Computed values

[DFT-r2SCAN] LaInSi2 (P-3m1), -3% biaxial strain in the (11-20) plane: cell parameter a = 4.252 Å, lattice parameter c = 11.43 Å, ρ_calc = 5.591 g/cc, average nearest-neighbor distance = 2.665 Å, min. Si–1NN distance = 2.412 Å, longest Si–X distance (X = first-shell neighbor) = 3.165 Å
[DFT-r2SCAN] InCdGaF6 (P312): cell parameter a = 5.607 Å, lattice parameter c = 5.639 Å, ρ_calc = 4.445 g/cc, average nearest-neighbor distance = 2.034 Å, min. Ga–1NN distance = 1.904 Å, longest Ga–X distance (X = first-shell neighbor) = 1.904 Å
[r²SCAN+D3(BJ)] GeSnS3Te (P3m1), biaxial ε_∥ = -1.5%, (0001) plane: cell parameter a = 3.564 Å, lattice parameter c = 12.34 Å, ρ_calc = 5.077 g/cc, average nearest-neighbor distance = 2.560 Å, min. Sn–1NN distance = 2.540 Å, longest Sn–X distance (X = first-shell neighbor) = 2.540 Å
[DFT-r2SCAN] 27R-SiC (R3m), +1.6% biaxial strain in the (0001) plane: cell parameter a = 3.127 Å, lattice parameter c = 67.81 Å, ρ_calc = 3.130 g/cc, average nearest-neighbor distance = 1.894 Å, min. Si–1NN distance = 1.891 Å, longest Si–X distance (X = first-shell neighbor) = 1.910 Å; vs experiment: unstrained SiC (27R, R3m): a = 3.08, c = 68 Å, density 3.21 g/cm³
[DFT-PBEsol] Ti4AuAg (P4/mmm): cell parameter a = 2.950 Å, lattice parameter c = 11.45 Å, ρ_calc = 8.275 g/cc, average nearest-neighbor distance = 2.804 Å
[DFT-r2SCAN] V3Mo2Ru (P4/mmm): cell parameter a = 3.031 Å, lattice parameter c = 9.138 Å, ρ_calc = 8.818 g/cc, average nearest-neighbor distance = 2.626 Å
[r²SCAN+D3(BJ)] romarchite (SnO), -1% uniaxial strain parallel to [110]: cell parameter a = 3.776 Å, lattice parameter c = 4.800 Å, ρ_calc = 6.537 g/cc, average nearest-neighbor distance = 2.212 Å, min. O–1NN distance = 2.212 Å, longest O–X distance (X = first-shell neighbor) = 2.212 Å; vs experiment: unstrained SnO (litharge type (B10), P4/nmm): a = 3.793 Å; unstrained SnO (tetragonal, P4/nmm): density 6.446 g/cm³
[DFT-r2SCAN] TiAlO3 (R-3), biaxial ε_∥ = +1%, (0001) plane: cell parameter a = 4.944 Å, lattice parameter c = 13.66 Å, ρ_calc = 4.233 g/cc, average nearest-neighbor distance = 1.894 Å, min. O–1NN distance = 1.863 Å, longest O–X distance (X = first-shell neighbor) = 2.108 Å